Calculated properties

Compound; Case; Method; Remark; Result
amorphous In-Zn-O with In:Zn = 2:1; "In atom (with a share of the trapped electrons; neighbours O at 2.13, 2.18 and 2.23 Å; H at 2.41 Å; nearest metal Zn at 2.83 Å; 1.41 Å from the defect) at an O vacancy with one H 2.8 Å away (charge -1; as H on metal; the missing O was bonded to 3 In; the metals nearest to the vacant site are In at 1.4 Å, Zn at 2.0 Å, Zn at 2.4 Å, In at 2.5 Å and Zn at 3.2 Å)"; LAK ΔSCF on r2SCAN geometries; "not checked against measurements; a learned potential made the glass; the structure isn't a minimum in HSE06; it may ionize in a larger cell; metals trap two of the electrons, and in HSE06 such forms are almost never as stable as charge +1; without the cell's charged background, about 0.2 eV higher per unit of positive charge"; XPS chemical shift ΔE_b of the In 3d level relative to its mean in the defect-free film -0.05 eV
amorphous In-Ga-O with In:Ga = 3:1; "In atom (neighbours O at 2.01, 2.12, 2.16 and 2.23 Å; H at 1.84 Å; nearest metal In at 3.29 Å; 1.84 Å from the defect) at an O vacancy holding two H (charge 0; as two H on metals; the missing O was bonded to 4 In; nearest metals In at 2.2 Å, In at 2.2 Å, In at 2.2 Å, In at 2.4 Å and In at 3.7 Å)"; LAK ΔSCF on r2SCAN geometries; "not checked against measurements; a learned potential made the glass"; XPS chemical shift ΔE_b of the In 3d level relative to its mean in the defect-free film 0.06 eV
a-SiO₂ on a-InGaZnO₄ (model 2); "In atom (bonded to 5 O at 2.05 to 2.21 Å; 5.7 Å from the defect's centre; 3.4 Å into the amorphous InGaZnO4 from the interface) at an O vacancy with added H (charge +3; 0.6 Å into the amorphous InGaZnO4 from the interface) in a stack"; PBEsol ΔSCF on HSE06 geometries; "atoms' shifts narrowly missed their lab check; one small model of the interface; includes a wider rearrangement of the stack; atoms move off their sites; the passivant doesn't stay bonded at the defect"; "defect-induced shift in the In 3d binding energy of the same atom 0.65 eV; initial-state component of the In 3d CLS vs. the same atom in the defect-free cell 0.75 eV; final-state component of the In 3d CLS vs. the same atom in the defect-free cell -0.10 eV"
amorphous In2O3; "In atom (neighbours O at 2.14, 2.14, 2.16, 2.18 and 2.34 Å; H at 2.04 Å; nearest metal In at 3.14 Å; 2.04 Å from the defect) at an O vacancy holding one H (charge +1; as H on metal; the missing O was bonded to 4 In; nearest metals In at 2.2 Å, In at 2.3 Å, In at 2.3 Å, In at 2.6 Å and In at 3.9 Å)"; r2SCAN ΔSCF; "not checked against measurements; a learned potential made the glass; without the cell's charged background, about 0.2 eV higher per unit of positive charge"; XPS chemical shift ΔE_b of the In 3d level relative to its mean in the defect-free film 0.11 eV